[strained cells' levels (r2SCAN, without spin-orbit coupling)] Mg₄ZnSe₅ [Cmc2₁], temperature: 900, bands: hse06, carriers: holes, doping: 19: deformation potential E_def of the valence band = 2.1 eV
[strained cells' levels (r2SCAN, without spin-orbit coupling)] CuPt-ordered Ga₂AsP: deformation potential E_def of the valence band = 3.3 eV
[strained cells' levels (r2SCAN, without spin-orbit coupling)] ZnGeAsP [Cc], temperature: 300, bands: hse06, carriers: holes, doping: 19: deformation potential E_def of the valence band = 1.7 eV
[strained cells' levels (r2SCAN, without spin-orbit coupling)] chalcopyrite MgGeSb₂: deformation potential E_def of the valence band = 1.9 eV
[strained cells' levels (r2SCAN, without spin-orbit coupling)] β-NaFeO2-type lithium thioindate: deformation potential E_def of the valence band = 1.7 eV
[strained cells' levels (r2SCAN, without spin-orbit coupling)] CdGe₂O₅ [P-1]: deformation potential E_def of the valence band = 1.1 eV
[strained cells' levels (r2SCAN, without spin-orbit coupling)] K₃SbSe₃ [P2₁3]: deformation potential E_def of the valence band = 1.0 eV
[strained cells' levels (r2SCAN, without spin-orbit coupling)] MgCd₂Te₃ [Cc]: deformation potential E_def of the valence band = 1.6 eV